compound & space group & functional & result \\
\hline
trigonal Cd₂Zn₂S₃Se & P3m1, trigonal & PBEsol & Hill shear modulus 22.07 GPa; Young's modulus (Voigt–Reuss–Hill average) 59.39 GPa; c11 90.46 GPa; c12 49.13 GPa; c13 44.28 GPa \\
rhombohedral ordered AlP₀.₅As₀.₅ & R3̄m, rhombohedral & GFN1-xTB (tight binding) & Hill shear modulus 38.04 GPa; Young's modulus (Voigt–Reuss–Hill average) 99.81 GPa; c11 140.0 GPa; c12 61.05 GPa; c13 68.63 GPa; c33 120.3 GPa \\